Relaxed structures from a DFT study of a free-standing (211) film of 5 cation layers cut from antipolar orthorhombic (Pbca) Hf0.5Zr0.5O2; indexed on a 10.0 × 5.2 × 5.1 Å cell, Hf and Zr in alternate planes, with 8 H2O taken up on each face per 90 Å² cell

They can include metastable forms, forms that only their symmetry keeps from distorting, and reference structures, such as a clean host or a free molecule. Many lattices were held, and may come from another functional. Learned potentials proposed many of the starting structures, and made any amorphous part.

A film (32 H, 20 Hf, 96 O and 20 Zr atoms), relaxed in r2SCAN+rVV10:
168
Lattice="7.2856 0 0 0.2476 12.3884 0 0 0 34.8" pbc="T T F"
H 0.358 6.449 7.025
O 0.197 6.219 7.942
H 0.362 7.076 8.523
H 6.083 5.444 8.653
H 0.729 11.8 8.735
H 1.179 5.138 8.76
H 7.386 8.951 9.045
O 1.657 11.656 8.96
H 1.787 0.221 9.054
H 1.948 2.345 9.121
O 5.395 4.882 9.078
H 6.596 2.011 9.171
H 5.849 3.992 9.186
H 4.129 10.931 9.298
O 1.511 4.452 9.398
O 0.54 8.184 9.428
O 5.069 10.728 9.432
H 0.747 3.816 9.487
H 4.912 7.613 9.462
O 2.296 1.564 9.559
H 5.094 9.728 9.556
H 3.581 3.684 9.733
O 6.736 2.756 9.764
H 1.852 9.005 9.924
O 5.114 8.265 10.142
O 2.494 9.494 10.513
O 3.927 3.492 10.613
O 3.344 6.273 10.647
O 6.908 0.119 10.773
O 7.044 5.93 10.929
O 3.497 12.091 11.067
O 7.027 10.039 11.245
Zr 5.08 5.193 11.346
Zr 1.516 11.297 11.305
Zr 3.08 1.751 11.512
Hf 1.69 5.259 11.537
Zr 6.957 7.995 11.467
Hf 5.455 11.469 11.55
Hf 7.023 1.971 11.725
Hf 3.521 8.11 11.694
O 1.377 3.24 11.755
O 5.045 1.187 12.065
O 1.609 7.413 12.129
O 1.396 0.786 12.408
O 5.272 7.048 12.408
O 4.398 9.879 12.417
O 5.976 3.758 12.466
O 3.324 4.999 12.824
O 1.652 10.485 13.188
O 0.664 5.488 13.481
O 6.198 11.648 13.493
O 3.357 2.269 13.635
O 7.054 8.411 13.575
O 3.423 8.003 13.829
O 6.995 1.906 13.891
O 3.525 12.212 14.223
Zr 5.015 1.048 14.311
Zr 1.492 7.231 14.332
Zr 6.885 4.021 14.4
Zr 3.411 10.184 14.363
Hf 1.644 1.198 14.518
Hf 5.398 7.41 14.534
Hf 3.496 4.155 14.635
Hf 7.31 10.323 14.597
O 5.221 5.387 14.704
O 1.53 3.284 15.025
O 5.383 9.531 15.095
O 5.153 2.937 15.31
O 1.75 9.177 15.347
O 0.83 12.087 15.401
O 2.498 5.881 15.48
O 7.1 7.088 15.718
O 5.17 0.222 16.172
O 2.482 1.401 16.426
O 4.401 7.632 16.423
O 3.527 10.565 16.506
O 7.141 4.412 16.561
O 7.196 10.173 16.759
O 3.493 4.042 16.854
O 7.058 1.956 17.138
Zr 1.512 3.192 17.236
Zr 5.256 9.398 17.257
Hf 5.42 3.337 17.423
Zr 3.374 6.146 17.39
Zr 7.164 12.319 17.36
Hf 1.88 9.551 17.451
Hf 3.54 0.069 17.56
Hf 7.277 6.28 17.587
O 1.688 7.527 17.651
O 5.312 5.427 17.961
O 1.862 11.675 18.052
O 4.364 1.839 18.349
O 1.636 5.067 18.277
O 5.506 11.306 18.325
O 6.279 8.025 18.381
O 3.58 9.211 18.647
O 1.648 2.35 19.101
O 6.262 3.543 19.331
O 0.897 9.777 19.368
O 7.037 0.307 19.48
O 3.626 6.54 19.53
O 3.673 12.316 19.718
O 7.274 6.187 19.787
O 3.524 4.094 20.089
Zr 5.296 5.312 20.195
Zr 1.738 11.532 20.222
Zr 3.395 2.071 20.273
Zr 7.15 8.284 20.29
Hf 1.905 5.463 20.411
Hf 5.633 11.687 20.443
Hf 7.307 2.237 20.489
Hf 3.777 8.421 20.515
O 5.47 9.66 20.572
O 1.808 7.565 20.924
O 5.385 1.456 20.978
O 5.427 7.209 21.202
O 1.73 1.072 21.255
O 0.811 3.989 21.299
O 2.811 10.161 21.314
O 7.347 11.353 21.628
O 5.416 4.44 22.002
O 2.786 5.675 22.337
O 3.51 2.433 22.417
O 7.384 8.695 22.423
O 4.622 11.976 22.358
O 7.196 2.047 22.683
O 3.76 8.272 22.751
Zr 5.276 1.35 23.119
O 7.382 6.243 23.061
Zr 1.766 7.502 23.105
Hf 1.834 1.484 23.343
Zr 7.099 4.215 23.296
Hf 5.715 7.727 23.293
Zr 3.592 10.388 23.267
Hf 3.714 4.271 23.455
Hf 0.235 10.565 23.506
O 1.976 11.825 23.546
O 5.553 9.767 23.743
O 1.753 3.531 23.883
O 4.853 5.978 24.148
O 1.874 9.356 24.052
O 5.431 3.189 24.181
O 6.537 12.32 24.304
O 3.624 1.19 24.669
H 6.936 0.441 24.874
H 5.144 5.827 25.055
O 2.05 6.707 25.096
O 6.453 7.882 25.246
O 0.94 1.293 25.342
H 3.821 1.859 25.335
H 3.928 12.127 25.29
H 0.763 5.674 25.378
O 3.973 11.131 25.422
O 7.282 5.039 25.468
H 4.919 10.946 25.539
H 2.93 5.488 25.594
H 1.386 0.529 25.725
O 3.401 4.597 25.677
H 6.775 7.095 25.694
H 2.175 7.452 25.692
H 6.973 9.224 25.729
O 7.365 10.174 25.814
H 1.003 10.02 26.048
H 2.73 4.021 26.112
H 0.332 4.349 26.094
H 1.158 2.398 26.264
O 1.357 3.232 26.859
H 1.237 2.974 27.775

A film (32 H, 20 Hf, 96 O and 20 Zr atoms), relaxed in r2SCAN+rVV10:
168
Lattice="7.2856 0 0 0.2476 12.3884 0 0 0 34.7" pbc="T T F"
H 0.37 6.448 7.005
O 0.205 6.217 7.922
H 0.369 7.072 8.504
H 6.088 5.439 8.633
H 1.186 5.135 8.742
H 0.743 11.794 8.711
O 1.669 11.654 8.945
H 1.796 0.221 9.039
H 7.388 8.947 9.029
H 1.956 2.344 9.104
O 5.4 4.877 9.059
H 6.61 2.008 9.154
H 5.855 3.988 9.168
H 4.132 10.929 9.282
O 1.517 4.449 9.38
H 4.916 7.61 9.445
O 0.545 8.181 9.411
O 5.072 10.726 9.417
O 2.3 1.562 9.544
H 0.753 3.814 9.47
H 5.097 9.726 9.539
O 6.743 2.755 9.747
H 3.59 3.681 9.715
H 1.856 9.003 9.908
O 5.119 8.262 10.125
O 2.498 9.49 10.497
O 3.933 3.49 10.596
O 3.35 6.27 10.631
O 6.914 0.117 10.755
O 7.049 5.927 10.91
O 3.502 12.089 11.052
O 7.033 10.037 11.228
Zr 5.086 5.191 11.328
Zr 1.52 11.294 11.289
Zr 3.085 1.748 11.496
Hf 1.696 5.255 11.521
Zr 6.962 7.992 11.45
Hf 5.46 11.467 11.534
Hf 7.028 1.969 11.708
O 1.382 3.238 11.738
Hf 3.526 8.107 11.677
O 5.05 1.185 12.049
O 1.614 7.409 12.112
O 1.401 0.784 12.391
O 5.278 7.045 12.391
O 4.404 9.876 12.4
O 5.982 3.756 12.45
O 3.328 4.998 12.809
O 1.657 10.482 13.172
O 0.668 5.486 13.464
O 6.204 11.646 13.477
O 3.362 2.269 13.619
O 7.06 8.409 13.558
O 3.428 8 13.812
O 6.999 1.905 13.874
O 3.53 12.211 14.207
Zr 5.019 1.047 14.295
Zr 1.498 7.227 14.315
Zr 3.416 10.182 14.347
Zr 6.888 4.02 14.383
Hf 1.649 1.198 14.499
Hf 5.404 7.408 14.516
Hf 3.499 4.155 14.62
Hf 7.315 10.319 14.581
O 5.225 5.385 14.689
O 1.533 3.284 15.01
O 5.388 9.526 15.079
O 5.156 2.937 15.297
O 1.756 9.173 15.332
O 0.838 12.085 15.384
O 2.5 5.88 15.467
O 7.105 7.084 15.7
O 5.176 0.226 16.155
O 2.484 1.4 16.409
O 4.407 7.624 16.406
O 7.141 4.413 16.55
O 3.532 10.563 16.487
O 7.202 10.172 16.74
O 3.499 4.046 16.841
O 7.06 1.958 17.123
Zr 1.517 3.193 17.221
Zr 5.261 9.392 17.241
Zr 7.178 12.319 17.34
Hf 5.425 3.336 17.411
Zr 3.378 6.148 17.38
Hf 1.886 9.552 17.437
Hf 3.541 0.066 17.54
Hf 7.279 6.28 17.571
O 1.69 7.524 17.643
O 5.315 5.42 17.971
O 1.872 11.67 18.039
O 4.358 1.843 18.329
O 1.639 5.068 18.268
O 5.512 11.303 18.292
O 6.286 8.019 18.352
O 3.584 9.208 18.632
O 1.648 2.349 19.079
O 6.252 3.53 19.337
O 0.902 9.778 19.352
O 7.047 0.307 19.456
O 3.624 6.541 19.52
O 3.684 12.316 19.702
O 7.269 6.183 19.773
O 3.525 4.103 20.09
Zr 3.396 2.08 20.244
Zr 5.289 5.296 20.193
Zr 1.763 11.517 20.229
Zr 7.159 8.28 20.265
Hf 1.899 5.496 20.391
Hf 5.644 11.665 20.389
Hf 7.301 2.212 20.483
Hf 3.765 8.44 20.521
O 5.482 9.643 20.534
O 1.816 7.581 20.928
O 5.368 1.415 20.951
O 1.748 1.095 21.235
O 5.413 7.196 21.197
O 0.85 3.968 21.264
O 2.829 10.174 21.305
O 7.344 11.366 21.6
O 5.428 4.352 22.015
O 2.823 5.699 22.306
O 4.713 11.873 22.345
O 3.548 2.445 22.417
O 7.343 8.731 22.353
O 7.163 2.05 22.676
O 0.148 6.211 22.838
O 3.781 8.312 22.759
Zr 5.24 1.236 23.067
Zr 1.745 7.517 23.147
Zr 7.192 4.263 23.214
Hf 5.741 7.741 23.235
Hf 1.861 1.48 23.327
Hf 3.701 4.311 23.389
Zr 3.597 10.39 23.372
O 1.943 11.844 23.432
Hf 0.222 10.585 23.468
O 1.766 3.561 23.846
O 5.588 9.709 23.929
O 1.827 9.386 23.953
O 4.973 5.957 24.078
O 5.481 3.174 24.275
O 6.559 12.327 24.341
O 3.631 1.135 24.516
H 7.001 0.478 24.83
O 7.057 7.616 24.925
H 3.592 0.289 25.031
H 5.148 5.864 25.021
O 2.428 6.758 25.004
H 5.409 3.201 25.235
O 0.983 1.309 25.347
O 7.156 5.028 25.394
H 7.287 6.017 25.392
O 3.52 11.043 25.425
H 3.043 5.539 25.501
H 7.066 8.389 25.502
O 3.503 4.6 25.587
H 1.562 0.632 25.719
H 1.943 7.233 25.685
O 0.714 10.559 25.843
H 1.702 10.626 25.821
H 4.277 10.702 25.913
H 2.823 4.031 26.017
H 0.505 4.577 25.995
H 1.233 2.509 26.21
H 0.377 11.337 26.299
O 1.434 3.356 26.768
H 1.363 3.116 27.695
